DFT results

| crystal | symmetry | case | method | remark | result |
|---|---|---|---|---|---|
| 4H-SiC | P63mc | Y on C's site, on the 2a site with 4 Si neighbours at a mean 1.89 Å, with the pure elements as reservoirs | r2SCAN with HSE06 band edges | not converged with the cell's size; not checked against measurements | formation energy with Fermi level in mid gap 9.29 eV; most stable charge with Fermi level in mid gap 2 e |
| GaSb | - | Al interstitial, Δμi = 0 for all elements, relative to the elemental phases | r2SCAN+rVV10 with HSE06 band edges | an unsure finite-size correction; a lower state may be missing; not checked against measurements | formation energy with Fermi level in mid gap 2.26 eV; most stable charge with Fermi level in mid gap 1 e |
| hexagonal La2O3 | - | Bi-on-La substitution, Δμi = 0 for all elements, relative to the elemental phases | rev-vdW-DF2 with HSE06 band edges | not checked against measurements | formation energy with Fermi level in mid gap 5.58 eV; most stable charge with Fermi level in mid gap 0.00 e |
| cubic Dy2O3 | - | Mo interstitial, Δμi = 0 for all elements, relative to the elemental phases | rev-vdW-DF2 with HSE06 band edges | a lower state may be missing; the guest's 4f shell is frozen; not checked against measurements | formation energy with Fermi level in mid gap 3.64 eV; most stable charge with Fermi level in mid gap 2 e |
| FeSi-type RuSi | P2_13, cubic | Cr interstitial, Δμi = 0 for all elements, relative to the elemental phases | rev-vdW-DF2 with HSE06 band edges | an unsure finite-size correction; a lower state may be missing; not checked against measurements | formation energy with Fermi level in mid gap 5.07 eV; most stable charge with Fermi level in mid gap 2 e |
| monoclinic HfO2 | P2_1/c, monoclinic | Rh-on-Hf substitution, Δμi = 0 for all elements, relative to the elemental phases | HSE | a hybrid suits this metal reservoir poorly; not checked against measurements | formation energy with Fermi level in mid gap 8.94 eV; most stable charge with Fermi level in mid gap -1 e; formation energy with Fermi level at valence band top (charge +3) 8.21 eV; formation energy with Fermi level at valence band top (charge +1) 9.13 eV; formation energy with Fermi level at valence band top (charge 0) 10.00 eV; formation energy with Fermi level at valence band top (charge -1) 11.79 eV |
| rhombohedral Sb2Te3 | R-3m | B on Te's site, on the 6c site with 3 Sb neighbours at a mean 3.00 Å, with the pure elements as reservoirs | r2SCAN+rVV10 with HSE06 band edges | an unsure finite-size correction; not checked against measurements | formation energy with Fermi level in mid gap 2.93 eV; most stable charge with Fermi level in mid gap -2 e |
| B3 AlP | - | F interstitial, Δμi = 0 for all elements, relative to the elemental phases | HSE | a lower state may be missing; not checked against measurements | formation energy with Fermi level in mid gap -2.31 eV; most stable charge with Fermi level in mid gap -1 e; formation energy with Fermi level at valence band top (charge +1) -2.60 eV; formation energy with Fermi level at valence band top (charge -1) -1.17 eV |
| rhombohedral BaTiO3 | R3m | C on Ti's site, with the pure elements as reservoirs | r2SCAN with HSE06 band edges | not checked against measurements | formation energy with Fermi level in mid gap 7.04 eV; most stable charge with Fermi level in mid gap 0.00 e |
| monoclinic As2Se3 | P21/c | S on Se's site, on the 4e site with 2 As neighbours at a mean 2.41 Å, with the pure elements as reservoirs | HSE | not checked against measurements | formation energy with Fermi level in mid gap -0.07 eV; most stable charge with Fermi level in mid gap 0.00 e; formation energy with Fermi level at valence band top (charge 0) -0.07 eV |
| InP | - | Ru-on-In substitution, Δμi = 0 for all elements, relative to the elemental phases | r2SCAN+rVV10 with HSE06 band edges | not checked against measurements | formation energy with Fermi level in mid gap 1.75 eV; most stable charge with Fermi level in mid gap 1 e |
| 2H-WS2 | P63/mmc | interstitial Cr, with the pure elements as reservoirs | r2SCAN+rVV10 with HSE06 band edges | a lower state may be missing; not checked against measurements | formation energy with Fermi level in mid gap 1.62 eV; most stable charge with Fermi level in mid gap 1 e |